crystal, system, functional, remark, quadrupole coupling C_Q of ¹⁷O [MHz]
reduced-density amorphous InGaZnO₄ (ρ = 5.53 g cm⁻³), "O atom (bonded to 1 Ga and 3 Zn at 1.96 to 2.11 Å), defect-free, quenched sample 3", LAK on r2SCAN geometries, such values missed their lab check; a learned potential made the glass, 1.65